Calculated properties

amorphous Ga-Zn oxide (Ga:Zn = 1:1), Zn atom (neighbours O at 2.00, 2.01, 2.02, 2.19 and 2.45 Å; H at 1.72 Å; nearest metal Ga at 2.95 Å; 1.72 Å from the defect) at interstitial H (charge 0; as H on metal; nearest metals Zn at 1.7 Å, Zn at 1.8 Å, Ga at 3.2 Å, Ga at 3.3 Å and Ga at 3.3 Å); HSE06 on r2SCAN geometries (remark: a learned potential made the glass; the structure isn't a minimum in HSE06; this form is never the stable one in HSE06); s-orbital spin population in the atom's PAW sphere: -0.008 electrons; p component of the local spin magnetization in the PAW sphere: 0.003 electrons; local d spin magnetization in the PAW sphere: 0.081 electrons
AsNbSi (P4/nmm), r2SCAN-relaxed structure; r2SCAN+SOC; specific Sharvin conductance, (001) plane: 0.118 ×10¹⁵ S/m²; specific Sharvin conductance, (100) plane: 0.145 ×10¹⁵ S/m²; specific Sharvin conductance, (110) plane: 0.147 ×10¹⁵ S/m²; specific Sharvin conductance, (101) plane: 0.145 ×10¹⁵ S/m²; specific Sharvin conductance, (111) plane: 0.145 ×10¹⁵ S/m²
bare W(110) surface, (cyclopentadienyl)tris(dimethylamido)hafnium adsorbed on a full inhibitor layer of hexafluoroacetylacetone (enol) (bound by Hhfac → C5HO2F6* + ½ H2; 2.0 per nm²), less one molecule per cell,, 1.48 nm² of surface per supercell; rev-vdW-DF2//r2SCAN+rVV10 (remark: not checked against measurements); adsorption energy for molecular (undissociated) adsorption, negative if favourable: -2.33 eV
thermal atomic layer deposition of molybdenum on Mo(110) from alternating pulses of MoOCl4 and AlH3(N(CH3)3), doses: 10 Pa for 2 s then 100 Pa for 10 s, with 5 s purges; a mean-field microkinetic model on optB88-vdW//rev-vdW-DF2 (worse than guessing on published processes) (remark: this model missed its lab check; saturation is unsure, as dense layers rebuild the surface; the cycles deposit an excess of the co-reactant's metal, with solid Al2O3 favoured; the co-reactant alone keeps depositing its own metal; the outcome rests on a by-product's vapour pressure, which is very unsure); net number of Mo atoms deposited per unit area per cycle at 200 °C: 0.017 atoms/nm²
α-quartz O2Si (P3221), complex of copper in an interstitial position and a carbon atom occupying a silicon lattice site, charge 0, spin 1/2, about C2 symmetry, nucleus: Si with 4 O at 1.59 to 1.67 Å, 3.76 Å from the atom with the most spin, mean of 2 alike; PBEsol on HSE06 geometries (remark: the isotropic part lacks core polarization); isotropic ²⁹Si hyperfine parameter A_iso: 0.92 MHz; anisotropic ²⁹Si hyperfine constant b (A∥ = a + 2b): -0.31 MHz
[In(C2H8N2)2(H2O)2]³⁺ in aqueous solution, octahedral, singlet, ligand bound by 4 amine N; ligand, in any protonation state: ethylenediamine; ωB97M-V/SMD//B3LYP-D4 with 12 explicit outer waters; total IAO charge on the outer water molecules: 0.50 e
gaseous TaCl4(acac), name: (acetylacetonato)tetrachlorotantalum; binary-encounter-Bethe (BEB) theory on Hartree-Fock orbitals with an ωB97M-V threshold (remark: not checked against measurements; Hartree-Fock's electronic state may differ from DFT's); electron collisional ionisation rate coefficient in a Maxwellian plasma with kT_e = 2 eV: 4.3e-16 m³/s; electron collisional ionisation rate coefficient in a Maxwellian plasma with kT_e = 3 eV: 4.1e-15 m³/s; electron collisional ionisation rate coefficient in a Maxwellian plasma with kT_e = 5 eV: 3.1e-14 m³/s; electron collisional ionisation rate coefficient in a Maxwellian plasma with kT_e = 10 eV: 1.8e-13 m³/s
a-HfO2 with an OH site density of 6.7 sites/nm², pyrrole adsorbed, 1.19 nm² of surface per supercell; transition-state theory on rev-vdW-DF2//r2SCAN+rVV10 (remark: not checked against measurements; one patch of a glass that a learned potential made); Arrhenius E_des for intact molecular desorption at 250 °C: 0.59 eV; log10 k_des (k_des in s⁻¹) for desorption of the intact molecule at 150 °C: 9.6; log10 k_des (k_des in s⁻¹) for desorption of the intact molecule at 250 °C: 11.0; log10 k_des (k_des in s⁻¹) for desorption of the intact molecule at 350 °C: 11.9; log10 k_des (k_des in s⁻¹) for desorption of the intact molecule at 450 °C: 12.5
Pca21-phase HfO2 with Zr on 75% of cation sites, the Zr dopants taking adjacent cation planes normal to the polar phase's c axis in succession, unstressed, Zr24Hf8O64 simulation cell, polarization switching of 32 f.u. along the lowest unconstrained path identified; LDA (remark: not checked against measurements; its saddle is one of uniform reversal); polarization reversal barrier: 46.1 meV per formula unit
amorphous InGaZnO4 of low density (5.24 g/cm³), interstitial H (charge 0; with a neutral H atom or a hole on O); r²SCAN (remark: not checked against measurements; a learned potential made the glass; such forms are almost never the stable ones; some sites ionize in HSE06); second-moment width √M2 of the whole EPR spectrum from In, Ga and H hyperfine couplings (mean value for 7 sites): 21.0 mT; rms width of the whole ESR spectrum from In, Ga and H hyperfine splittings (smallest of 7 sites): 14.7 mT; largest overall EPR linewidth (standard deviation) from In, Ga and H hyperfine interactions across 7 sites: 36.0 mT; 1σ spread of ΔB_rms for the full ESR pattern from In, Ga and H hyperfine splittings (7 sites): 6.9 mT
Pt (Fm-3m), in shear on (001) along [110], other stresses relaxed; r²SCAN (remark: this method missed its lab check; a lower, probably false magnetic state was set aside; sensitive to the electronic smearing; in r2SCAN an instability sets in before the peak); τ_ideal (true shear stress, first peak): 4.06 GPa; τ_ideal/G: 0.079
H2S on GaN(10-10) capped by one F per surface Ga and one H per surface N, molecularly adsorbed at 1.01 per nm²; r2SCAN+rVV10 (remark: not checked against measurements); adsorption energy E_ads (negative = exothermic): -0.52 eV
m-ZrO2(-111) hydroxylated with 4.5 bridging OH nm⁻², reaction SiMe2(NMe2)2 → SiMe2(NMe2)* + NMe2* (SiMe2(NMe2)2 = bis(dimethylamino)dimethylsilane), 1.33 nm² of surface per supercell; rev-vdW-DF2//r2SCAN+rVV10 (remark: r2SCAN+rVV10 missed its lab check on barriers; a lower path may exist; includes a rearrangement of the surface); activation energy from the adsorbed state: 1.68 eV
the reaction CH2CHCH* → CH2CHC* + H* on Ir(111); r2SCAN+rVV10//rev-vdW-DF2 (remark: not checked against measurements); surface reaction energy ΔE, each adsorbate in its own cell: -0.25 eV
reaction AlH2* + CuCl* → AlH2Cl* + Cu* on Cu(111); r2SCAN+rVV10//rev-vdW-DF2 (remark: the same calculation in rev-vdW-DF2 missed its lab check; the saddle is only one stage's, and another may be higher; a lower minimum lies just before the saddle; DFT didn't follow the whole path; the top lies below the separated reactants or products); transition-state energy relative to the separately adsorbed reactants: -0.07 eV
saddle point for Al(CH3)3 + Si(NH2)4 → Al(NHSi(NH2)3)(CH3)2 + CH4 on the gas-phase potential energy surface, singlet path; second reactant: a molecular model of an amino group; surface modeled: silicon nitride; ωB97X-D3(BJ); breaking aluminum–carbon bond distance: 2.16 Å; Mayer bond index of the breaking Al···C bond: 0.62; breaking hydrogen–nitrogen bond distance: 1.33 Å; Mayer bond index of the breaking H···N bond: 0.36; Al···N separation in the nascent bond: 1.93 Å; Al–N Mayer bond order (forming bond): 0.67
SiHClI⁺ formation from gas-phase SiH2ClI (e⁻ + SiH2ClI → SiHClI⁺ + H + 2e⁻); r2SCAN-D4//ωB97X-D3(BJ) (remark: not checked against measurements); thermodynamic threshold energy at 0 K: 11.25 eV
Br⁻ formation from gaseous MoCl3Br by electron-induced ion-pair dissociation, leaving MoCl3⁺; PBE0-D3(BJ)//ωB97X-D3(BJ) (remark: not checked against measurements); thermodynamic threshold energy at 0 K: 8.56 eV
F⁻ formation from gaseous BOF by electron-induced ion-pair dissociation, leaving BO⁺; ωB97M-V//ωB97X-D3(BJ) (remark: not checked against measurements); thermodynamic threshold energy at 0 K: 16.61 eV
fcc Ag, gold on a lattice site; GGA-PBEsol (remark: this method missed its lab check); change in defect formation energy at -1.5% volumetric strain under hydrostatic deformation: 3 meV; change in defect formation energy at +1.5% volumetric strain under hydrostatic deformation: -2 meV; strain-induced change in formation energy, (111) biaxial strain of -2%: 8 meV; strain-induced change in formation energy, (111) biaxial strain of +2%: -1 meV; strain-induced shift in formation energy, uniaxial stress along [100], ε = -1%: 0 meV; strain-induced shift in formation energy, uniaxial stress along [100], ε = +1%: 0 meV
a single Rh adatom on Si(111), with one F on each top Si atom; transition-state theory on PBEsol with r2SCAN+rVV10's prefactor (remark: the same calculation in r2SCAN+rVV10 missed its lab check on barriers; it lies within the top layers, so is no ordinary adatom; an idealized termination); hopping rate per path in the easiest direction at 25 °C: 1.8e-22 s⁻¹; hopping rate per path in the easiest direction at 100 °C: 1.1e-15 s⁻¹; hopping rate per path in the easiest direction at 250 °C: 5.5e-08 s⁻¹; hopping rate per path in the easiest direction at 400 °C: 0.0010 s⁻¹
gas-phase reaction [In(NEt2)3]2 → 2 In(NEt2)3; ωB97M-V//PBE0-D3(BJ) (remark: not checked against measurements); reaction enthalpy for dissociation at 298 K: 190.2 kJ/mol; ΔrG (298 K, 1 bar): 108 kJ/mol; ΔrG (500 K, 1 bar): 56 kJ/mol; ΔrG (700 K, 1 bar): 6 kJ/mol
wurtzite AlN, molybdenum atom occupying an aluminum lattice site, charge state +1, 2 unpaired electrons; r²SCAN; Mo displacement from the ideal lattice site: 0.16 Å
CH4/porous h-BN (one molecule, free-standing monolayer, one six-atom ring removed, one H on each of the 6 pore-edge atoms); transition-state theory on r2SCAN+rVV10 (remark: not checked against measurements; rough, by a factor of ten or more; no tunnelling); log10 of the through-sheet barrier-crossing rate (s⁻¹ per pore, from the gas phase at 1 bar, 25 °C): -29.6; log10 of the permeation rate prefactor (s⁻¹ per pore, from the gas phase at 1 bar, 25 °C): 3.2; log10 of the through-sheet barrier-crossing rate (s⁻¹ per pore, from the gas phase at 1 bar, 400 °C): -10.3; log10 of the permeation rate prefactor (s⁻¹ per pore, from the gas phase at 1 bar, 400 °C): 4.3